Simulation summary

## alpha-quartz SiO2 [P3221], Al on Si's site next to C on Si's site, in its lowest form at each charge
HSE06 results
remark: the supercell may bias an open shell's anisotropy; not checked against measurements
ΔE_f (q = +1, E_F = E_VBM) at a hydrostatic volume change ΔV/V_0 = -1.5%: -8 meV
ΔE_f (q = +1, E_F = E_VBM) at a hydrostatic volume change ΔV/V_0 = +1.5%: 14 meV
ΔE_form (-2% biaxial strain, (001) plane, q = +1, E_F at VBM): -25 meV
ΔE_form (+2% biaxial strain, (001) plane, q = +1, E_F at VBM): 35 meV
change in defect formation energy at -1% strain under uniaxial stress along [100] for charge state +1, most favorable orientation, Fermi level at the VBM: -40 meV
change in defect formation energy at +1% strain under uniaxial stress along [100] for charge state +1, most favorable orientation, Fermi level at the VBM: -12 meV

## hydroxylated wurtzite ZnO(0001) bearing 5.6 bridging OH groups per nm², reaction O-H* + SnCl4 → O-SnCl3* + HCl (first ligand exchange), 1.08 nm² surface cell
r²SCAN+rVV10 results
remark: not checked against measurements; other bonds change too; the polar slab has an unscreened field
E_ads before reaction (negative = bound): -3.01 eV
reaction energy from separated reactants to separated products: -1.35 eV
reaction energy from isolated reactants to adsorbed products (before desorption): -2.04 eV
ΔE_des (gaseous product): 0.69 eV

## HfO2 [Pca21], Sr on Hf's site, net spin 1 μB at charge -1 and 0 μB at charge -2
HISS results
remark: one charge is never the lowest (negative U); such values missed their lab check
vertical emission energy for radiative electron capture at charge state -1: 3.66 eV
E_opt (vertical), electron photoionization to the conduction band from charge -2: 6.83 eV
classical (Franck-Condon) emission energy for radiative hole capture at charge -2: 0.14 eV
E_opt (vertical), hole photoionization to the valence band from charge -1: 3.31 eV

## amorphous indium-zinc oxide (5:1 In:Zn), In atom (neighbours O at 2.05, 2.07, 2.09, 2.24 and 2.47 Å; nearest metal In at 3.13 Å), defect-free, melt-quenched sample 7
r2SCAN results
remark: not checked against measurements; a learned potential made the glass
initial-state In 1s core-level shift (CLS) from the mean In binding energy in the defect-free film: 0.30 eV

## reaction Hf(N(CH3)2)(NH3)(Cp)* → Hf(N(CH3)2)(Cp)* + NH3* on Hf/N-terminated HfN(100)
optB88-vdW//rev-vdW-DF2 results
remark: the same calculation in rev-vdW-DF2 missed its lab check
forward barrier E_a,fwd, referenced to the adsorbed reactant: 0.20 eV

## breaking of the Si-O bond in a cluster model of SiGe, SiH(GeH₃)₂-OH, on reaction with F⁻ in the aqueous phase, 3 additional explicit water molecules, 1 M etchant, associative mechanism
ωB97M-V/C-PCM//B3LYP-D4 results
remark: this method missed its lab check; in ωB97M-V/SMD it lies below a neighboring minimum, so is no barrier from that side
relative Gibbs energy of TS2 at 25 °C (Si-O cleavage and 2 H transfers, separated reactants set to zero): 83.6 kJ/mol

## Ir(111) (clean), band of the antisymmetric deformation of CH3 bonded to N (mixed with the umbrella of CH3 bonded to N; the higher in wavenumber of 2 such; 16 modes per cell) at the reacting site after the step Ti(NMe2)4 → Ti(NMe2)3* + NMe2*, 1.0 nm² supercell
PBEsol results
remark: such values missed their lab check in r2SCAN+rVV10; the product may have lower forms
ω_harm (intensity-weighted mean): 1403 1/cm

## Au(111) (clean surface), Mo atom (in Cl4Mo; bonded to 4 Cl, and to 2 Au of the surface) of the adsorbed product of the step MoCl5 → MoCl4* + Cl*, adsorbate coverage of 0.86 per nm²
r²SCAN+rVV10 results
remark: the real surface's full reconstruction is left out; the product may have lower forms
Mo-Cl bond length (min): 2.25 Å
largest bond length d(Mo–Cl): 2.43 Å
minimum Mo–Au bond distance to the substrate: 2.64 Å
longest Mo–Au bond length to the surface: 3.12 Å
z − z(top heavy atom of the adsorbate-free surface): 2.5 Å

## initially bare 4H-SiC(11-20), after adsorbing 29.8 F per nm², 1.07 nm² cell
r²SCAN+rVV10 results
remark: a rebuilt layer, which a real surface needn't reach
mean q_Bader(Si) before modification, lifted surface Si bonded to 3 added F atoms: 2.75 e
average Bader charge after modification on lifted surface Si bonded to 3 added F: 3.30 e
avg. Si–C backbond length, pre-modification (only bonds left intact, raised surface Si with 3 added F attached): 1.749 Å
mean interatomic distance r(Si–C) in the modified structure for intact back bonds of outward-displaced surface Si coordinated by 3 added F: 1.864 Å

## non-defective Al-O bond near the Al₂O₃-on-GaN(0001) interface, 1.1 Å into the amorphous Al2O3 from interface 2, the N face, (000-1), of GaN against Al2O3, total charge 0, reaction: among the atoms of Al-O + HF, a step that breaks Al-O and O-H and forms Al-O and O-H
r2SCAN results
remark: one path at one site in one model; a more direct path may be much lower; more than one step, with one saddle converged; only H's modes are counted; not checked against measurements
change in forward barrier height due to zero-point energy, for hydrogen: -0.079 eV
ΔZPE of the forward barrier for D: -0.056 eV
zero-point contribution to the barrier of the back reaction with hydrogen: -0.065 eV
ΔZPE‡_rev (D): -0.046 eV
ZPE correction to the reaction energy (H): -0.015 eV
ΔZPE of reaction for D: -0.010 eV

## the gas-phase ligand exchange NbH3Cp2 + Zn(C2H5)2 → NbH2(C2H5)Cp2 + ZnH(C2H5)
transition-state theory with Eckart tunneling on PW6B95-D3(BJ)//ωB97X-D3(BJ) results
remark: not checked against measurements
log10 k at 100 °C (high-pressure limit, k in cm³ molecule⁻¹ s⁻¹): -32.1
log10 k at 200 °C (high-pressure limit, k in cm³ molecule⁻¹ s⁻¹): -28.6
log10 k at 300 °C (high-pressure limit, k in cm³ molecule⁻¹ s⁻¹): -26.2
log10 k at 400 °C (high-pressure limit, k in cm³ molecule⁻¹ s⁻¹): -24.6

## (CH3)2NNH2 adsorbed on Rh(111) precovered with 9.9 F per nm², 1.01 nm² cell
rev-vdW-DF2 results
remark: this method missed its lab check on clean surfaces
adsorption energy, with more negative values meaning stronger binding: -3.10 eV
ΔE_ads relative to the clean surface (positive = weaker adsorption): -1.40 eV